Computed values

Task: estimate the ωB97X-D3(BJ) result for the transition state for the gas-phase protolysis reaction SiCl$_4$ + H$_2$O → SiCl$_3$OH + HCl (S = 0 pathway).
Answer: breaking silicon–chlorine bond distance 2.52 Å, bond order (Mayer) of the Si–Cl bond undergoing cleavage 0.57, breaking hydrogen–oxygen bond distance 1.10 Å, bond order (Mayer) of the H–O bond undergoing cleavage 0.56, interatomic distance R(Si-O) of the incipient bond 1.76 Å and Si–O Mayer bond order (forming bond) 0.90